When Hf15B3C2N10 (Cm) (distant pair) is calculated with HSE12s, the density of states within about 0.4 eV of the Fermi energy is 0.182 states/eV per atom.

We ran r²SCAN+SOC on Zr6IrSn2 (P-62m) and found that its density of states within about 0.4 eV of the Fermi energy is 0.925 states/eV per atom.

When aluminum-site lead (PbAl) in HfTi3Al2 (P-3m1) (1-in-12 replacement) is calculated with optPBE-vdW, the density of states within about 0.4 eV of the Fermi energy is 1.013 states/eV per atom.

We ran HSE06 on a neutral missing copper atom (VCu) in YCuSi (P6_3/mmc) (supercell of 24 atoms) and found that its density of states within about 0.4 eV of the Fermi energy is 0.255 states/eV per atom.

We ran r²SCAN on aluminum-site mercury (HgAl) in BaLaAl2Ge2 (P-3m1) (1-in-8 replacement) and found that its density of states within about 0.4 eV of the Fermi energy is 0.427 states/eV per atom.

We ran r²SCAN on a neutral interstitial boron atom (B(i)) in Sc2Rh5P2 (P4/mmm) (supercell of 36 atoms) and found that its density of states within about 0.4 eV of the Fermi energy is 0.456 states/eV per atom.

We ran SG4 on In2Ga6N7Sb (Pm) and found that its density of states within about 0.4 eV of the Fermi energy is 0.101 states/eV per atom.

When niobium-site lithium (LiNb) (3-fold site) in Nb4AlC3 MAX phase (with 4.17% lithium) is calculated with r²SCAN, the density of states within about 0.4 eV of the Fermi energy is 0.273 states/eV per atom.

When a neutral missing oxygen atom (VO) (site 6 of 8) in NbTi3O8 (Cm) (supercell of 36 atoms) is calculated with BEEF-vdW, the density of states within about 0.4 eV of the Fermi energy is 0.509 states/eV per atom.

When titanium-site tin (SnTi) in Zr5TiN6 (P-3m1) (1-in-4 replacement) is calculated with PBEsol, the density of states within about 0.4 eV of the Fermi energy is 0.352 states/eV per atom.

We ran HSE06 on Sr3Li2AuSn3 (R32) and found that its density of states within about 0.4 eV of the Fermi energy is 0.222 states/eV per atom.

When Ta3MoC2 (P3m1) is calculated with PBEsol, the density of states within about 0.4 eV of the Fermi energy is 0.334 states/eV per atom.

We ran optB88-vdW on SnPt3SSe7 (P3m1) and found that its density of states within about 0.4 eV of the Fermi energy is 0.160 states/eV per atom.

When Zr4AlAs (P4/mcc) is calculated with revTPSS, the density of states within about 0.4 eV of the Fermi energy is 0.669 states/eV per atom.

When Rh3CuAl2 (P4/mmm) is calculated with r²SCAN+SOC, the density of states within about 0.4 eV of the Fermi energy is 0.544 states/eV per atom.

When a neutral calcium self-interstitial (Ca(i)) in Ca2Pt4Zn3Ga (P-4m2) (supercell of 30 atoms) is calculated with r²SCAN, the density of states within about 0.4 eV of the Fermi energy is 0.331 states/eV per atom.

We ran r²SCAN+D3(BJ) on germanium-site tin (SnGe) (4-fold site) in Sr2MgAu4Ge3 (C222) (1-in-9 replacement) and found that its density of states within about 0.4 eV of the Fermi energy is 0.385 states/eV per atom.

We ran PBEsol on In5GeSe3S (Cm) and found that its density of states within about 0.4 eV of the Fermi energy is 0.270 states/eV per atom.

We ran rVV10 on NbWV2S8 (P3m1) and found that its density of states within about 0.4 eV of the Fermi energy is 0.414 states/eV per atom, its spin polarization ratio near the Fermi energy is -21.11 % and its largest local magnetic moment (spin contribution) is 0.837 μ_B.

When a neutral N interstitial in NpSbSe (P4/nmm) (24-atom cell) is calculated with LDA, the density of states within about 0.4 eV of the Fermi energy is 2.062 states/eV per atom, the spin polarization ratio near the Fermi energy is 88.79 %, the net spin magnetic moment per cell is 28.87 μ_B and the largest local magnetic moment (spin contribution) is 3.710 μ_B.

When LaYMo2O8 (I-4m2) is calculated with AM05, the density of states within about 0.4 eV of the Fermi energy is 0.554 states/eV per atom, the spin polarization ratio near the Fermi energy is 53.00 % and the largest local magnetic moment (spin contribution) is 0.707 μ_B.

We ran PBEsol on ZrSi2 (C2/c) and found that its density of states within about 0.4 eV of the Fermi energy is 0.272 states/eV per atom.

We ran r²SCAN on iridium-site sodium (NaIr) in D019 WIr3 (1-in-18 replacement) and found that its density of states within about 0.4 eV of the Fermi energy is 0.528 states/eV per atom.

We ran vdW-DF3-opt2 on palladium-site platinum (PtPd) (next to 3 Al and 8 Mg) in Mg4Pd2GaAl (P-6m2) (1-in-8 replacement) (remark: doubtful) and found that its density of states within about 0.4 eV of the Fermi energy is 0.276 states/eV per atom.

When Co3Si (I4/mmm) is calculated with r²SCAN, the density of states within about 0.4 eV of the Fermi energy is 0.972 states/eV per atom, the spin polarization ratio near the Fermi energy is -62.84 % and the largest local magnetic moment (spin contribution) is 1.595 μ_B.

We ran HSE06 on molybdenum-site rhenium (ReMo) in Ta7Mo (P4/mmm) (1-in-4 replacement) and found that its density of states within about 0.4 eV of the Fermi energy is 0.959 states/eV per atom.

We ran LDA on a neutral Al interstitial in ScPtAl (Pnma) (24-atom cell) and found that its density of states within about 0.4 eV of the Fermi energy is 0.540 states/eV per atom.

We ran LDA on a neutral Ge vacancy (site 6 of 6) in Sn3Ge7Si2 (C2) (36-atom cell) and found that its density of states within about 0.4 eV of the Fermi energy is 0.226 states/eV per atom.

We ran r²SCAN on Nb2Ru3Al (P4/mmm) and found that its density of states within about 0.4 eV of the Fermi energy is 0.762 states/eV per atom.

We ran r²SCAN on Mg5Sn2 (Ibam) and found that its density of states within about 0.4 eV of the Fermi energy is 0.357 states/eV per atom.

We ran HSE06 on calcium-site titanium (TiCa) (11-fold site) in Ca2AuGe2 (C2/m) (1-in-12 replacement) and found that its density of states within about 0.4 eV of the Fermi energy is 0.218 states/eV per atom.

We ran PBEsol on a neutral missing vanadium atom (Va(V)) in Hf3VAl2C2 (P3m1) (supercell of 32 atoms) and found that its density of states within about 0.4 eV of the Fermi energy is 0.426 states/eV per atom.